Calculated properties

Crystal; System; Method; Remark; Base-10 logarithm of the limiting high-pressure rate constant k∞ in cm³ molecule⁻¹ s⁻¹ at 100 °C; Base-10 logarithm of the limiting high-pressure rate constant k∞ in cm³ molecule⁻¹ s⁻¹ at 200 °C; Base-10 logarithm of the limiting high-pressure rate constant k∞ in cm³ molecule⁻¹ s⁻¹ at 300 °C; Base-10 logarithm of the limiting high-pressure rate constant k∞ in cm³ molecule⁻¹ s⁻¹ at 400 °C
gas-phase proton-transfer reaction SiBr(OH)3 + H2O → Si(OH)4 + HBr; -; transition-state theory with Eckart tunneling on ωB97M-V//ωB97X-D3(BJ); this method missed its lab check on rates; -21.0; -19.6; -18.6; -17.9
gas-phase proton-transfer reaction SnClI3 + HI → SnI4 + HCl; -; transition-state theory with Eckart tunneling on CCSD(T)//ωB97X-D3(BJ); "the same calculation in ωB97M-V missed its lab check on rates; its basis overbinds saddles with such heavy atoms, so the barrier is probably too low"; -25.3; -22.8; -21.2; -20.0
the gas-phase protolysis TaCp(CO)4 + PH3 → Ta(PH2)(CO)4 + CpH; -; transition-state theory with Eckart tunneling on r²SCAN-D4//ωB97X-D3(BJ); the same calculation in ωB97M-V missed its lab check on rates; -39.2; -33.2; -29.6; -27.2
gas-phase reaction Ru(C2H5)Cp(CO)2 + SiCl(OSiH3)3 → RuCpCl(CO)2 + Si(OSiH3)3(CH2CH3); "second reactant: a molecular model of a chloride; surface modeled: silica"; transition-state theory with Eckart tunneling on PBE0-D3(BJ)//ωB97X-D3(BJ); not checked against measurements; -40.5; -35.6; -32.4; -30.1